Simulation summary

HSE06 gives polar orthorhombic Hf0.5Zr0.5O2 (space group Pca2_1) with 6.25% of the cations replaced by Sr and 12.5% by Ta (zero external stress, one Hf13Zr13Ta4Sr2O64 SQS supercell, one domain, index 1 for the long axis and 3 for the polar axis, pointing along P relative to fluorite) (remark: not checked against measurements) a piezoelectric constant e33 of -1.34 C/m², a piezoelectric constant e31 of -2.80 C/m², a piezoelectric constant e32 of -2.00 C/m², a piezoelectric constant e15 of -0.34 C/m² and a piezoelectric constant e24 of 0.75 C/m².
HSE06 on r2SCAN geometries gives an O atom (bonded to 3 In; 3.01 Å from the defect) at an O vacancy (charge +2; the missing O was bonded to 3 In; nearest metals In at 2.0 Å, In at 2.3 Å, Zn at 3.3 Å, In at 3.3 Å and In at 3.6 Å) in amorphous oxide of In and Zn in the atomic ratio 2:1 (remark: such values missed their lab check; a learned potential made the glass; the structure isn't a minimum in HSE06; includes a lasting rearrangement of the glass) a quadrupole coupling C_Q of ¹⁷O of 4.78 MHz.